Al on W's site in a stack of amorphous Al2O3 between W(110) electrodes with 6.2 more O per nm², in the electrode's outer plane at interface 1, at a site bonded to 2 O + 6 W, 8.8×10¹³ per cm² by DFT-PBEsol (remark: one site in one model; includes a wider rearrangement of the stack; another form of the defect shifts it differently; only its sign was checked against measurements) → electron barrier shift (positive for an increase in effective work function) 0.61 eV
the fifth intermediate in the aqueous cleavage of the Si-N bond of Si(NH2)3-NHSi(CH3)3 (a cluster model of SiCN) by H3PO4, 3 further explicit waters, etchant at 1 mol/L, associative path; at this point: adduct by ωB97M-V/SMD//B3LYP-D4 → WBI of the Si–N bond to the leaving group 0.85, intrinsic atomic orbital (IAO) charge on the Si center 1.75 e, net atomic charge of the leaving N from IAO population analysis -1.16 e, Si-O Wiberg bond order (new bond) 0.78